Simulation summary

r2SCAN run on GaTi2Nb3O13 (P2/m), (001) surface finished: H₂O adsorption energy with the functional used in this calculation = -0.67 eV
r2SCAN+rVV10 run on triclinic Al₄Ge₉O₂₆Si (P1, no. 1) finished: G-modulus = 152 GPa, Young modulus = 381 GPa
r2SCAN+rVV10 run on K3TaTe4 (Pmn21) finished: net magnetic moment μ = 0.00 Bohr magnetons per atom
r2SCAN run on EuNi2As2 (P4/nmm), (101) surface finished: WF = 2.93 eV
r2SCAN (on a learned potential's structures, which DFT didn't relax again where its forces were small, with any size correction from that potential's own relaxations) run on monoclinic La₂O₅Si (P2₁/c, no. 14), ion: Cu, by: interstitial, directions: 1 finished: Em (Cu_i, lowest-barrier path) = 0.77 eV
HSEsol run on monoclinic Cu₁₆GeSSe₂₄Sn₇Te₇Zn₈ (Cm, no. 8) finished: calculated band-gap energy = 0.64 eV
r2SCAN run on orthorhombic BeSe (beryllium selenide) (Pmmn, no. 59) finished: average volume per atom = 17.6 A^3/atom
PBEsol run on orthorhombic LiCa₂Ge₃ (lithium calcium germanide) (Fmmm, no. 69) finished: G-modulus = 32 GPa, Young modulus = 78 GPa